{"formula": "NbGa3", "sg": "I4/mmm", "xc": "r²SCAN", "ωln [meV]": 18.8, "twice the first moment of the Eliashberg function α²F(ω) in r2SCAN [meV²]": 48}
{"formula": "hafnium monoboride", "sg": "Cmcm", "xc": "GGA-PBEsol", "ωln [meV]": 24.6, "defect-free London length λL [nm]": 46, "superconducting coherence length in the clean limit [nm]": 3130, "product λ⟨ω²⟩ of EPC constant and mean square phonon frequency [meV²]": 484}
{"formula": "Tc2Al", "sg": "I4/mmm", "xc": "GGA-PBEsol", "ωln [meV]": 22.7, "product λ⟨ω²⟩ of EPC constant and mean square phonon frequency [meV²]": 233}
{"formula": "KSrPd2H4", "sg": "P4/mmm", "xc": "GGA-PBEsol", "ωln [meV]": 51.0, "product λ⟨ω²⟩ of EPC constant and mean square phonon frequency [meV²]": 2272}
{"formula": "CaInSn2", "sg": "P4/mmm", "xc": "GGA-PBEsol", "ωln [meV]": 8.9, "defect-free London length λL [nm]": 35, "superconducting coherence length in the clean limit [nm]": 268, "superconducting gap anisotropy on the Fermi surface [%]": 19, "product λ⟨ω²⟩ of EPC constant and mean square phonon frequency [meV²]": 88}
{"formula": "LaCuGa3", "sg": "I4mm", "xc": "GGA-PBEsol", "ωln [meV]": 12.9, "defect-free London length λL [nm]": 50, "superconducting coherence length in the clean limit [nm]": 6193, "product λ⟨ω²⟩ of EPC constant and mean square phonon frequency [meV²]": 87}
{"formula": "ScZrBeAl3", "sg": "R-3m", "xc": "GGA-PBEsol", "ωln [meV]": 25.8, "defect-free London length λL [nm]": 87, "superconducting coherence length in the clean limit [nm]": 1096, "product λ⟨ω²⟩ of EPC constant and mean square phonon frequency [meV²]": 318}
{"formula": "LiBe2P2", "sg": "P-3m1", "xc": "r²SCAN", "ωln [meV]": 18.2, "λL (clean limit, r2SCAN) [nm]": 59, "clean-limit coherence length (r2SCAN) [nm]": 89, "r2SCAN superconducting gap anisotropy on the Fermi surface [%]": 25, "twice the first moment of the Eliashberg function α²F(ω) in r2SCAN [meV²]": 860}
{"formula": "Tc2OsC", "sg": "P-6m2", "xc": "r²SCAN", "ωln [meV]": 29.6, "λL (clean limit, r2SCAN) [nm]": 36, "clean-limit coherence length (r2SCAN) [nm]": 1190, "twice the first moment of the Eliashberg function α²F(ω) in r2SCAN [meV²]": 635}
{"formula": "Sc2CuZn3", "sg": "R-3m", "xc": "GGA-PBEsol", "ωln [meV]": 15.0, "defect-free London length λL [nm]": 56, "superconducting coherence length in the clean limit [nm]": 645, "product λ⟨ω²⟩ of EPC constant and mean square phonon frequency [meV²]": 132, "thermodynamic critical field Hc at 0 K [mT]": 7}
{"formula": "Ti2Cu2SiP", "sg": "Pmc2_1", "xc": "GGA-PBEsol", "ωln [meV]": 25.6, "product λ⟨ω²⟩ of EPC constant and mean square phonon frequency [meV²]": 242}
{"formula": "Ti2MoGa", "sg": "Fm-3m", "xc": "GGA-PBEsol", "ωln [meV]": 20.7, "product λ⟨ω²⟩ of EPC constant and mean square phonon frequency [meV²]": 195}